Calculated properties

Within HSE, an As_Mo center in 2H-MoS₂ (space group P6₃/mmc, no. 194) (remark: this method missed its lab check) is found to have an ε(0/-) − E_v of 0.30 eV and an E_c − ε(0/-) of 1.14 eV.
A Tiᵢ center in monoclinic HfO₂ (overall spin moment 0 μB when the defect charge is 0, 1 μB when it is -1) was studied in HSE (remark: the spin is unsure), where its ε(0/-) − E_v equals 5.14 eV and its E_c − ε(0/-) equals 0.58 eV.
Within DD-r2SCAN, the C_As–Hᵢ center in cubic BAs (space group F4̄3m, no. 216) (ground-state structure at each charge state q) (remark: not checked against measurements) is found to have an ε(0/-) − E_v of 1.10 eV, a pressure dependence of the (0/-1) level above E_V, d(E_T − E_V)/dP of 9 meV/GPa and a pressure coefficient of E_C − ε(0/-1) of -16 meV/GPa.
H_ad on free-standing ML 2H-WSe₂ was studied in HSE (remark: the same atoms are lower as another defect; such values missed their lab check), where its ε(+/0) − E_v equals 0.92 eV, its E_c − ε(+/0) equals 1.16 eV, its ε(+1/0) − E_vac equals -4.55 eV, its ε(0/-) − E_v equals 1.72 eV, its E_c − ε(0/-) equals 0.36 eV and its ε(0/-1) − E_vac equals -3.76 eV.
Ga on Ca's site in CaF2 (space group Fm-3m) was studied in DD-RSH-CAM (remark: an unsure finite-size correction; the host's gap may be too wide; this method missed its lab check), where its ε(4-/5-) − E_v equals 12.81 eV and its E_c − ε(4-/5-) equals 0.53 eV.
Within DD-r2SCAN, an Os_Ga center in GaN (overall spin moment 1 μB when the defect charge is +2, 0 μB when it is +1) is found to have an ε(2+/+) − E_v of 1.24 eV and an E_c − ε(2+/+) of 2.45 eV.
Within HSE, a Sn_Se center in gamma-InSe (at the 3a Wyckoff position with 3 In nearest neighbours, average distance 2.65 Å) (remark: a charge may not be stable) is found to have an ε(-/2-) − E_v of 1.13 eV and an E_c − ε(-/2-) of 0.03 eV.
Within r²SCAN, Zn on La's site in hexagonal La2O3 (space group P-3m1) (net spin 2 μB at charge +1 and 1 μB at charge 0) (remark: the same atoms are lower as another defect; the host itself traps this carrier about as well; this method missed its lab check) is found to have an ε(+/0) − E_v of 0.21 eV and an E_c − ε(+/0) of 4.01 eV.